Calculated properties

When CuRuLa2 (space group Amm2) is calculated with DFT (r2SCAN), the K_0 is 57 GPa.

When Pd4Y5Si6 (space group Immm) is calculated with DFT (r2SCAN), the K_0 is 117 GPa.